- Al2SiS (space group #122): hybrid DFT (HSE06) theoretical energy gap 1.75 eV
- TaThLa5O12 (space group #1), spin polarization neglected: DFT (r2SCAN) volume 15.9 Å3/atom
- Ni2LaCaSi2 (10-12) (space group #164): DFT (r2SCAN) r²SCAN adsorption energy E_ads of molecularly adsorbed NH3 -0.80 eV
- Rh17V36SiC18 (space group #187): DFT (r2SCAN) volume 11.4 Å3/atom
- CdCu2SiSe4 (001) (space group #121): RPBE adsorption energy of atomic carbon at the GGA-RPBE level 4.62 eV
- Ir5Sc6Li (space group #71): DFT (r2SCAN) theoretical energy gap 0.00 eV
- MgBiYSe4 (space group #10): r²SCAN+rVV10 net spin moment 0.00 Bohr magnetons per atom
- Cu2HgGeSe3S (space group Cm): hybrid DFT (HSE06) theoretical energy gap 0.62 eV
- VCo2Ge (110) (space group #225): DFT (r2SCAN) WF 4.55 eV
- NaLi2In6 (space group Immm): DFT (r2SCAN) net spin moment 0.00 Bohr magnetons per atom
- β-V2O5 (space group P21/m), Zr on V's site: r²SCAN+rVV10, against HSE06's band edges donor energy level below the bottom of the conduction band 2.03 eV, EA − EV 0.97 eV, deepest defect transition level, from the nearer of the VBM and CBM 0.97 eV, defect PL peak position 0.99 eV, classical energy barrier to non-radiative capture at the defect 0.26 eV
- V4Zn2O9 (001) (space group #15): r²SCAN+U+rVV10 IP 4.83 eV
- Ta11AlN12 (space group #155): DFT-LDA D_calc 14.63 g/cm^3, energy relative to competing phases 128 meV atom⁻¹, DOS at the Fermi level 0.38 per eV per atom
- Sn2Hf5 (20-3) (space group #12): DFT (r2SCAN) surface energy per unit area 1.63 J m-2
- Na3Ca3AlSb4 (space group P63mc), (10-10) surface: DFT (r2SCAN) (remark: on (10−10), C next to Ca and Na, H to Ca, Na and Sb) r2SCAN E_act for CH4_ads dissociation 1.50 eV, ΔE‡_diss from CH4(g) (r²SCAN) 1.299 eV, ETS for CH4 dissociation in r2SCAN 1.30 eV
- chalcopyrite BeSiAs2: HSE06+D3 theoretical energy gap 1.56 eV